DFT results

Calculations on the coincidence interface of Ru(0001) with β-Si3N4(0001) (matched at 25:3 surface cells, rotated by 30°, Si3N4 strained by 2.6% and 2.6%) with DFT-PBEsol (remark: the same calculation in r2SCAN missed its lab check; an idealized interface) yield a work of adhesion of 2.83 J m-2.
With DFT (r2SCAN), we obtain for the MnP-type NiSi(010) / rock-salt TiN(001) junction (listed from the bottom up, matched at 5:16 surface cells, strained by up to 2.4%, each crystal's close-packed rows turned from the last one's by 3°) (remark: this method missed its lab check; an idealized interface; a lower structure may exist) a work of adhesion of TiN on NiSi of 1.25 J m-2.
Calculations on the fcc Cu(111) / CsCl-type RuAl(110) junction (listed from the bottom up, matched at 18:8 surface cells, strained by up to 1.3%, close-packed rows parallel) with DFT-PBEsol (remark: the same calculation in r2SCAN missed its lab check; an idealized interface) yield a work of adhesion between the lower Cu and the upper RuAl of 3.33 J m-2.
With RPBE, we obtain for the bcc W(110) / Mo-terminated A15 Mo3Al(001) junction (stacking listed from the bottom, 14:4 coincidence supercell, up to 2.6% strain, close-packed rows aligned) (remark: the same calculation in r2SCAN missed its lab check; an idealized interface) a work of adhesion between the lower W and the upper Mo3Al of 4.26 J m-2.
Calculations on the Ir/HfN/Ir sandwich with fcc (111) metal and a 4-plane B1 HfN(001) interlayer (written from the bottom layer up, lattice-matched with 5:3:5 surface cells, strains up to 2.7%, close-packed rows misoriented by 14° at the lower interface and 14° at the upper, upper lead in the same crystal orientation as the lower) with RPBE (remark: the same calculation in r2SCAN missed its lab check; an idealized interface) yield an interface work of adhesion, HfN/top Ir of 2.70 J m-2.
Calculations on the rock-salt TiN(001) / C11b MoSi2(110) junction (bottom-to-top order, 12:6 surface-cell match, maximum strain 2%, 3° twist between close-packed rows of successive crystals) with DFT-PBEsol (remark: the same calculation in r2SCAN missed its lab check; an idealized interface) yield a work of adhesion of MoSi2 on TiN of 1.39 J m-2.
Calculations on the L12 Al3Sc(111) / Si-terminated fluorite NiSi2(111) junction (bottom-to-top order, 3:7 surface-cell match, maximum strain 0.3%, 11° twist between close-packed rows of successive crystals) with DFT-PBEsol (remark: the same calculation in r2SCAN missed its lab check; an idealized interface) yield a work of adhesion of NiSi2 on Al3Sc of 2.02 J m-2.
Calculations on the bcc Mo(110) / 2 atomic planes of rock-salt TiN(001) / bcc Mo(110) junction (listed from the bottom up, matched at 7:5:7 surface cells, strained by up to 2.6%, each crystal's close-packed rows turned from the last one's by 9° then 9°) with DFT (r2SCAN) (remark: this method missed its lab check; an idealized interface) yield an interface work of adhesion, TiN/top Mo of 2.69 J m-2.